{"compound": "AgCuZnSnSe4", "space_group": "I-4", "method": "r2SCAN+rVV10", "electron density-of-states effective mass [m_0]": 0.040, "CB effective density of states at 300 K [cm^-3]": 2e+17, "gap to the next-higher conduction band [eV]": 1.82, "effective mass of a hole (m*h) [m_0]": 0.63, "hole density-of-states effective mass [m_0]": 0.88, "hole effective density of states (Nv) at 300 K [cm^-3]": 2.1e+19}
{"compound": "FeTe6O13", "space_group": "P-1", "method": "r2SCAN+U", "electron density-of-states effective mass [m_0]": 8.4, "CB effective density of states at 300 K [cm^-3]": 6.1e+20, "energy offset of the next same-spin conduction band [eV]": 0.01, "hole density-of-states effective mass [m_0]": 21, "hole effective density of states (Nv) at 300 K [cm^-3]": 2.4e+21, "energy separation to the next valence band of the same spin [eV]": 1.22}
{"compound": "LiAgPuCl6", "space_group": "P-31c", "method": "r2SCAN+rVV10", "electron density-of-states effective mass [m_0]": 13, "CB effective density of states at 300 K [cm^-3]": 1.2e+21, "energy offset of the next same-spin conduction band [eV]": 0.00, "energy offset to the CBM of the other spin channel [eV]": 1.11, "effective mass of a hole (m*h) [m_0]": 5.7, "hole density-of-states effective mass [m_0]": 7.0}
{"compound": "Ag2HgF8", "space_group": "P4/mcc", "method": "DFT-r2SCAN", "electron density-of-states effective mass [m_0]": 2.4, "CB effective density of states at 300 K [cm^-3]": 9.6e+19, "gap to the next-higher conduction band [eV]": 0.33, "effective mass of a hole (m*h) [m_0]": 3.0, "hole density-of-states effective mass [m_0]": 4.5, "hole effective density of states (Nv) at 300 K [cm^-3]": 2.4e+20}
{"compound": "Tl2Pb2Se3", "space_group": "C2/m", "method": "r2SCAN+rVV10", "electron density-of-states effective mass [m_0]": 0.36, "CB effective density of states at 300 K [cm^-3]": 5.3e+18, "gap to the next-higher conduction band [eV]": 1.22, "effective mass of a hole (m*h) [m_0]": 0.23, "hole density-of-states effective mass [m_0]": 0.22, "hole effective density of states (Nv) at 300 K [cm^-3]": 2.6e+18}
{"compound": "NaPbMnO4", "space_group": "Imma", "method": "r2SCAN+U", "electron density-of-states effective mass [m_0]": 0.42, "CB effective density of states at 300 K [cm^-3]": 6.9e+18, "energy offset of the next same-spin conduction band [eV]": 1.23, "effective mass of a hole (m*h) [m_0]": 2.2, "hole density-of-states effective mass [m_0]": 3.2, "hole effective density of states (Nv) at 300 K [cm^-3]": 1.4e+20}
{"compound": "Rb3Re2NCl10", "space_group": "I4/mmm", "method": "r2SCAN+rVV10", "electron density-of-states effective mass [m_0]": 3.9, "CB effective density of states at 300 K [cm^-3]": 2e+20, "energy offset of the next same-spin conduction band [eV]": 0.02, "effective mass of a hole (m*h) [m_0]": 14, "hole density-of-states effective mass [m_0]": 9.2, "hole effective density of states (Nv) at 300 K [cm^-3]": 7.1e+20}
{"compound": "β-bismuth tetratitanate", "method": "DFT-r2SCAN", "electron density-of-states effective mass [m_0]": 2.1, "CB effective density of states at 300 K [cm^-3]": 7.9e+19, "gap to the next-higher conduction band [eV]": 0.33, "effective mass of a hole (m*h) [m_0]": 1.9, "hole density-of-states effective mass [m_0]": 4.6, "hole effective density of states (Nv) at 300 K [cm^-3]": 2.5e+20}
{"compound": "BaPaZnP3", "space_group": "P21/m", "method": "r2SCAN+rVV10", "electron density-of-states effective mass [m_0]": 0.75, "CB effective density of states at 300 K [cm^-3]": 1.6e+19, "gap to the next-higher conduction band [eV]": 0.12, "effective mass of a hole (m*h) [m_0]": 3.7, "hole density-of-states effective mass [m_0]": 4.0, "hole effective density of states (Nv) at 300 K [cm^-3]": 2e+20}
{"compound": "Li2TlLaBr6", "space_group": "R3", "method": "r2SCAN+rVV10", "electron density-of-states effective mass [m_0]": 46, "CB effective density of states at 300 K [cm^-3]": 7.7e+21, "gap to the next-higher conduction band [eV]": 0.01, "effective mass of a hole (m*h) [m_0]": 3.3, "hole density-of-states effective mass [m_0]": 6.1, "hole effective density of states (Nv) at 300 K [cm^-3]": 3.8e+20}
{"compound": "C5H5ClCuN3O2", "space_group": "P21/c", "method": "r2SCAN+rVV10", "electron density-of-states effective mass [m_0]": 5.4, "CB effective density of states at 300 K [cm^-3]": 3.1e+20, "gap to the next-higher conduction band [eV]": 0.00, "effective mass of a hole (m*h) [m_0]": 17, "hole density-of-states effective mass [m_0]": 11, "hole effective density of states (Nv) at 300 K [cm^-3]": 9.5e+20}
{"compound": "NaCaBiBr6", "space_group": "P-31c", "method": "r2SCAN+rVV10", "electron density-of-states effective mass [m_0]": 3.6, "CB effective density of states at 300 K [cm^-3]": 1.7e+20, "gap to the next-higher conduction band [eV]": 0.00, "effective mass of a hole (m*h) [m_0]": 5.8, "hole density-of-states effective mass [m_0]": 13, "hole effective density of states (Nv) at 300 K [cm^-3]": 1.1e+21}
{"compound": "TlFeI3", "space_group": "Pnma", "method": "r2SCAN+U+rVV10", "electron density-of-states effective mass [m_0]": 4.6, "CB effective density of states at 300 K [cm^-3]": 2.5e+20, "energy offset of the next same-spin conduction band [eV]": 0.00, "effective mass of a hole (m*h) [m_0]": 0.94, "hole density-of-states effective mass [m_0]": 1.3, "hole effective density of states (Nv) at 300 K [cm^-3]": 3.9e+19}
{"compound": "C16H12CdO5", "space_group": "P2/c", "method": "r2SCAN+rVV10", "electron density-of-states effective mass [m_0]": 3.4, "CB effective density of states at 300 K [cm^-3]": 1.6e+20, "gap to the next-higher conduction band [eV]": 0.24, "effective mass of a hole (m*h) [m_0]": 2.9, "hole density-of-states effective mass [m_0]": 2.7, "hole effective density of states (Nv) at 300 K [cm^-3]": 1.1e+20}
{"compound": "OsSe2Cl12", "space_group": "Fdd2", "method": "r2SCAN+rVV10", "electron density-of-states effective mass [m_0]": 10, "CB effective density of states at 300 K [cm^-3]": 8.4e+20, "energy offset of the next same-spin conduction band [eV]": 0.09, "effective mass of a hole (m*h) [m_0]": 7.6, "hole density-of-states effective mass [m_0]": 6.6, "hole effective density of states (Nv) at 300 K [cm^-3]": 4.3e+20}
{"compound": "CaLa2PtO6", "space_group": "P21/c", "method": "DFT-r2SCAN", "electron density-of-states effective mass [m_0]": 5.1, "CB effective density of states at 300 K [cm^-3]": 2.8e+20, "gap to the next-higher conduction band [eV]": 0.00, "effective mass of a hole (m*h) [m_0]": 2.9, "hole density-of-states effective mass [m_0]": 5.4, "hole effective density of states (Nv) at 300 K [cm^-3]": 3.1e+20}
{"compound": "ZnBeS2", "space_group": "Cm", "method": "DFT-r2SCAN", "electron density-of-states effective mass [m_0]": 0.75, "CB effective density of states at 300 K [cm^-3]": 1.6e+19, "gap to the next-higher conduction band [eV]": 0.61, "effective mass of a hole (m*h) [m_0]": 0.61, "hole density-of-states effective mass [m_0]": 1.0, "hole effective density of states (Nv) at 300 K [cm^-3]": 2.5e+19}
{"compound": "Li2TbSbS4", "space_group": "P2/m", "method": "DFT-r2SCAN", "electron density-of-states effective mass [m_0]": 1.2, "CB effective density of states at 300 K [cm^-3]": 3.4e+19, "gap to the next-higher conduction band [eV]": 0.11, "effective mass of a hole (m*h) [m_0]": 0.38, "hole density-of-states effective mass [m_0]": 0.48, "hole effective density of states (Nv) at 300 K [cm^-3]": 8.3e+18}
{"compound": "K2PtS15", "space_group": "Cc", "method": "r2SCAN+rVV10", "electron density-of-states effective mass [m_0]": 3.8, "CB effective density of states at 300 K [cm^-3]": 1.8e+20, "gap to the next-higher conduction band [eV]": 0.00, "effective mass of a hole (m*h) [m_0]": 5.5, "hole density-of-states effective mass [m_0]": 5.7, "hole effective density of states (Nv) at 300 K [cm^-3]": 3.4e+20}
{"compound": "CsK2MgF5", "space_group": "Immm", "method": "DFT-r2SCAN", "electron density-of-states effective mass [m_0]": 0.60, "CB effective density of states at 300 K [cm^-3]": 1.2e+19, "gap to the next-higher conduction band [eV]": 1.90, "effective mass of a hole (m*h) [m_0]": 9.7, "hole density-of-states effective mass [m_0]": 17, "hole effective density of states (Nv) at 300 K [cm^-3]": 1.8e+21}
{"compound": "Al2CO", "space_group": "P-4m2", "method": "DFT-r2SCAN", "electron density-of-states effective mass [m_0]": 0.34, "CB effective density of states at 300 K [cm^-3]": 5e+18, "gap to the next-higher conduction band [eV]": 2.64, "effective mass of a hole (m*h) [m_0]": 0.76, "hole density-of-states effective mass [m_0]": 2.4, "hole effective density of states (Nv) at 300 K [cm^-3]": 9.1e+19}
{"compound": "CdTh2N2Se2", "space_group": "P42/nmc", "method": "DFT-r2SCAN", "electron density-of-states effective mass [m_0]": 0.28, "CB effective density of states at 300 K [cm^-3]": 3.7e+18, "gap to the next-higher conduction band [eV]": 0.12, "effective mass of a hole (m*h) [m_0]": 0.91, "hole density-of-states effective mass [m_0]": 1.4, "hole effective density of states (Nv) at 300 K [cm^-3]": 4e+19}
{"compound": "C5H9N2O8Y", "space_group": "C2221", "method": "r2SCAN+rVV10", "electron density-of-states effective mass [m_0]": 9.4, "CB effective density of states at 300 K [cm^-3]": 7.3e+20, "gap to the next-higher conduction band [eV]": 0.00, "effective mass of a hole (m*h) [m_0]": 6.9, "hole density-of-states effective mass [m_0]": 7.5, "hole effective density of states (Nv) at 300 K [cm^-3]": 5.2e+20}
{"compound": "Rb2Ag2ZrS4", "space_group": "C222", "method": "r2SCAN+rVV10", "electron density-of-states effective mass [m_0]": 0.42, "CB effective density of states at 300 K [cm^-3]": 6.8e+18, "gap to the next-higher conduction band [eV]": 0.64, "effective mass of a hole (m*h) [m_0]": 0.95, "hole density-of-states effective mass [m_0]": 2.5, "hole effective density of states (Nv) at 300 K [cm^-3]": 1e+20}